- Sr2PbSnO6 (P21/c), Sb substituting for Pb, 1 in 4: PET-OMAD-S (machine-learned potential) substitutional energy -2.16 eV
- Heusler MnCo2Si, calcium dopant on a cobalt site, 1 in 16: r²SCAN substitutional energy 4.55 eV
- C15 NbCr2, tantalum dopant on a chromium site, 1 in 16: HSE (remark: doubtful: it includes the strain energy of another functional's geometry) substitutional energy -0.85 eV
- InAl7P4As4 (Pm, #6), germanium dopant on a phosphorus site (site 2 of 4), 1 in 16: PET-OMAD-S (machine-learned potential) substitutional energy 1.86 eV
- pilsenite (Bi4Te3), cadmium dopant on a bismuth site (3-fold site), 1 in 16: LDA (remark: doubtful: it includes the strain energy of another functional's geometry) substitutional energy 1.10 eV
- CoSi4 (P3121, #152), arsenic dopant on a silicon site (site 2 of 3), 1 in 24: LDA (remark: doubtful: it includes the strain energy of another functional's geometry) substitutional energy 0.27 eV
- Ag3AsSe4 (P-43m), Ge substituting for As, 1 in 4: LDA (remark: doubtful: it includes the strain energy of another functional's geometry) substitutional energy -0.92 eV
- Ga4PAs3 (P-4m2), Te substituting for P, 1 in 4: BEEF-vdW (remark: doubtful: it includes the strain energy of another functional's geometry) substitutional energy 0.93 eV
- α-Si3N4 (P31c, #159), selenium dopant on a silicon site (site 1 of 2), 1 in 12: r²SCAN substitutional energy 8.36 eV
- alpha′-Ag3In, bismuth dopant on a silver site, 1 in 24: PET-OMat-S (machine-learned potential) substitutional energy 0.70 eV
- δ3-MoN, palladium dopant on a molybdenum site (site 1 of 2), 1 in 16: HSE (remark: doubtful: a reported test of magnetic order or of stability may not show what is said of it) substitutional energy 3.48 eV
- Co6Cu (C2/m), Au substituting for Co (next to 10 Co and 2 Cu), 1 in 30: r²SCAN substitutional energy 0.92 eV
- minium (Pb3O4), arsenic dopant on a lead site (6-fold site), 1 in 12: r²SCAN substitutional energy -0.29 eV
- Pt2Ge (P31m, #157), nickel dopant on a platinum site (11-fold site), 1 in 18: r²SCAN substitutional energy 0.31 eV
- Ni2ZrGe2 (P4/nmm), Si substituting for Ge (5-fold site), 1 in 16: r²SCAN substitutional energy -0.65 eV
- double perovskite Ba2MgUO6, potassium dopant on a barium site, 1 in 8: r2SCAN+D4 substitutional energy 4.57 eV
- CrNbCN (P4/mmm, #123), hydrogen dopant on a nitrogen site, 1 in 8: HSE (remark: doubtful: it includes the strain energy of another functional's geometry) substitutional energy 1.22 eV
- HfTaVC2 (R3m), Si substituting for C (next to 3 Ta and 3 V), 1 in 14: GGA-PBEsol substitutional energy 2.82 eV
- In3AlAsSb3 (Amm2, #38), germanium dopant on an arsenic site, 1 in 4: PET-OMAD-S (machine-learned potential) substitutional energy 0.92 eV
- RuNiGaAl (Pmmm, #47), tin dopant on an aluminum site, 1 in 8: MS0 (remark: doubtful: it includes the strain energy of another functional's geometry) substitutional energy 2.11 eV
- Be2Si2P3As (C2), Te substituting for As, 1 in 6: AM05 (remark: doubtful: it includes the strain energy of another functional's geometry) substitutional energy 1.27 eV
- NiZn6 (Cmcm), Al substituting for Zn (next to 2 Ni and 7 Zn), 1 in 24: GGA-PBEsol substitutional energy -0.38 eV
- InBiO4 (P2/c), Zn substituting for In, 1 in 4: MACE-MPA-0+D3(BJ) (machine-learned potential) substitutional energy 2.18 eV
- SrBi2O4 (C2/m, #12), sodium dopant on a strontium site, 1 in 4: SOGGA (remark: doubtful: it includes the strain energy of another functional's geometry) substitutional energy 4.76 eV
- La2Au4GaGe3 (C222), As substituting for Ge (4-fold site), 1 in 9: MACE-MPA-0 (machine-learned potential) substitutional energy 0.08 eV
- Y2PtNiC (P4/mmm, #123), palladium dopant on a nickel site, 1 in 6: r²SCAN substitutional energy 0.29 eV
- BaPt4Si4 (I4/m, #87), lanthanum dopant on a barium site, 1 in 4: r2SCAN+SOC (remark: doubtful: it includes the strain energy of another functional's geometry) substitutional energy 0.02 eV
- B2 CoGa (Pm-3m), Sn substituting for Co, 1 in 16: GGA-PBEsol substitutional energy 3.56 eV
- Y2Cu2Te (P-6m2, #187), nickel dopant on a copper site (site 2 of 2), 1 in 12: PET-OMat-S (machine-learned potential) substitutional energy -0.34 eV
- 1T-TiS2, ruthenium dopant on a titanium site, 1 in 9: MS0 (remark: doubtful: it includes the strain energy of another functional's geometry) substitutional energy 4.10 eV
- BaAu2SiSe4 (I222, #23), tin dopant on a silicon site, 1 in 4: GGA-PBEsol substitutional energy 0.40 eV
- Pb2TiNbO6 (P4/mmm, #123), hafnium dopant on a titanium site, 1 in 4: HSE substitutional energy -0.58 eV